* α-quartz SiO2 (P3221), Cu on Si's site, charge -2, spin 1/2, about C2 symmetry, nucleus: O with 2 Si at 1.61 to 1.65 Å, 4.4 Å from the atom with the most spin, mean of 2 alike: HSE06 ¹⁷O principal hyperfine coupling constant (smallest in magnitude) -0.10 MHz, ¹⁷O A-tensor eigenvalue of intermediate magnitude -0.15 MHz, largest-magnitude principal value of the ¹⁷O hyperfine tensor -1.54 MHz, core-polarization contribution to the ¹⁷O isotropic hyperfine coupling constant 0.28 MHz